Q: What does optB86b-vdW give for a stack of α-In2Se3-type Ga2Se3 (fourfold side down), α-In2Se3-type Ga2Se3 (fourfold side up) and α-In2Se3-type Ga2Se3 (fourfold side down) (bottom to top) in AbBcA BcAaB AbBcA stacking (sites lettered from the bottom, anions in capitals) (remark: not checked against measurements; sensitive to the choice of valence shells)?
A: The interlayer binding energy Eb per interface is 19.88 meV Å⁻².